Crystal  Space group  System  Theory  Remark  Result
AuTeI  P21/c  197Au Mössbauer spectrum  r2SCAN+rVV10  -  quadrupole splitting (QS) at the Au site 2.10 mm/s; Au-site Vzz 19.6 ×10²¹ V/m²; (Vxx − Vyy)/Vzz at the Au site 0.28
single-layer MoSSe (S side down) contacted by Sb(01-12)  -  -  r2SCAN+rVV10  -  equilibrium interlayer distance deq 3.322 Å; ΔE_vac on adding the sheet -0.333 eV
AlCuSeS  I2_12_12_1, #24  neutral vacant Al site, Al-rich chemical potentials  DFT-r2SCAN  ends as Cu on Al's site beside a vacancy of Cu  defect formation energy 3.22 eV
Np3S5  Pnma, #62  -  DFT-r2SCAN  -  mean atoms-in-molecules (AIM) basin volume for Np 19.7 Å^3; mean atoms-in-molecules (AIM) basin volume for S 24.1 Å^3
Rh2LaP2  P4/nmm, #129  -  DFT-r2SCAN  -  hyperbolic window width 0.00 eV
Ir3Zn  Imm2  -  DFT-r2SCAN  -  hyperbolic window width 0.00 eV
SbN2F5  Immm, #71  p-type carriers  HSE06 + spin-orbit coupling  The holes are so heavy that they may hop rather than move in bands, which the calculation assumes  600 K Seebeck coefficient when doped to 1e+18 carriers per cubic centimeter 845 μV/K; 600 K Seebeck coefficient when doped to 1e+19 carriers per cubic centimeter 647 μV/K; 600 K Seebeck coefficient when doped to 1e+20 carriers per cubic centimeter 448 μV/K; 600 K Seebeck coefficient when doped to 1e+21 carriers per cubic centimeter 246 μV/K
NbTiCAs  P-6m2, #187  -  DFT-r2SCAN  -  energy above the convex hull 3 meV atom⁻¹
RhSi(100)/In2O3(100) interface  -  -  r2SCAN+rVV10  this method failed a lab check: work of separation  ideal work of separation (W_sep) 1.59 J m⁻²
AgIrCa2N  P4/mmm, #123  -  DFT-r2SCAN  -  fraction of daylight transmitted by a 10-nm-thick film 36 %
In2Ir4BaGe4  I-42m, #121  -  DFT-r2SCAN  -  Ir-site Vzz -16.1 ×10²¹ V/m²; (Vxx − Vyy)/Vzz at the Ir site 0.16
NbCs2At2Br4  I4/mmm, #139  -  r2SCAN+rVV10  One compound that might be among its lowest competing phases, Nb12At21Br (structure by analogy, space group Pcc2, with 68 atoms in its primitive cell), went uncalculated, so the energy above the hull may be too low  energy above the convex hull 11 meV atom⁻¹
NaZnAs  P4/nmm  electrons  HSE06 + spin-orbit coupling  -  (S²σ/τ)_max at room temperature subject to abs(S) ≥ 100 μV/K 1.7 ×10¹⁰ W/(m K² s); (S²σ/τ)_max at T = 600 K subject to abs(S) ≥ 100 μV/K 21 ×10¹⁰ W/(m K² s)
β-Mo2HfO8  -  Nb-on-Hf substitution, growth conditions giving the lowest defect formation energy  r2SCAN with HSE06 band edges  further charges may be stable  E_f(q = +1, EF = E_VBM) -2.31 eV; E_f(q = 0, EF = E_VBM) 1.25 eV
cubic Laves phase Ir2Gd  -  -  DFT-r2SCAN  -  Ir-site Vzz -22.7 ×10²¹ V/m²; (Vxx − Vyy)/Vzz at the Ir site 0.00; magnitude of the Ir quadrupole coupling constant 447 MHz; max. NQR freq. (Ir) 224 MHz
AuIrNi2  P4/mmm, #123  -  DFT-r2SCAN  -  Ir-site Vzz 1.92 ×10²¹ V/m²; (Vxx − Vyy)/Vzz at the Ir site 0.00